CoPd2PtTe6 (R-3, no. 148), under 0.5 GPa | rev-vdW-DF2 (remark: doubtful) | density of states within about 0.2 eV of the Fermi level: 0.495 states/eV per atom
CuHf2Sb3 (P-4m2, no. 115) | DFT-r2SCAN (remark: doubtful: the k-mesh, or the interpolation on it, may be too coarse) | density of states within about 0.2 eV of the Fermi level: 0.483 states/eV per atom
niobium monosulfide (Fm-3m, no. 225) | DFT-PBEsol | density of states within about 0.2 eV of the Fermi level: 0.880 states/eV per atom | mean Fermi velocity: 7.308 10⁵ m/s | energy relative to the NiAs type structure: 481.9 meV/atom
Ca2RuCoSn4 (Amm2, no. 38), (001) biaxial strain, ε_∥ = +1.5%, ε_⊥ = 0 | DFT-r2SCAN | density of states within about 0.2 eV of the Fermi level: 0.491 states/eV per atom | energy relative to the unstrained cell: 6.119 meV/atom | mean in-plane stress, positive in tension: 2.900 GPa
Ag4MoTe4 (I-42m, no. 121) | DFT-r2SCAN | density of states within about 0.2 eV of the Fermi level: 0.207 states/eV per atom | spin polarisation near the Fermi level: 100 % | largest spin moment on one atom: 1.828 μB
TiMoAs2 (Pmc21) | r2SCAN+SOC | density of states within about 0.2 eV of the Fermi level: 0.394 states/eV per atom
VIrCoGa (F-43m, no. 216) | DFT-PBEsol | density of states within about 0.2 eV of the Fermi level: 0.578 states/eV per atom | mean Fermi velocity: 1.758 10⁵ m/s | spin polarisation near the Fermi level: 91.36 % | largest spin moment on one atom: 1.379 μB
Ti3Mn2Pd (P4/mmm, no. 123), fixed Hf3Mn2Pd cell | DFT-r2SCAN (remark: doubtful: the average over energy may be far from the value at the Fermi level itself, and can even change the other way) | density of states within about 0.2 eV of the Fermi level: 0.359 states/eV per atom
W5Ir (Cmmm, no. 65) | DFT-PBEsol | density of states within about 0.2 eV of the Fermi level: 1.001 states/eV per atom | shear modulus (Hill average): 105.5 GPa | Young's modulus (Hill average): 285.6 GPa | Poisson's ratio (Hill average): 0.354 | longitudinal speed of sound in a polycrystal: 4.848 km/s | transverse speed of sound in a polycrystal: 2.304 km/s
Ta5Pt (C2/m) | DFT-r2SCAN | density of states within about 0.2 eV of the Fermi level: 0.608 states/eV per atom
CaPdSi3 (Cmmm, no. 65), fixed CaNiSi3 cell | DFT-PBEsol | density of states within about 0.2 eV of the Fermi level: 0.329 states/eV per atom
VAl2 (I4/mmm) | DFT (LDA) (remark: not the ground state) | density of states within about 0.2 eV of the Fermi level: 1.192 states/eV per atom | mean Fermi velocity: 2.391 10⁵ m/s | largest spin moment on one atom: 0.001 μB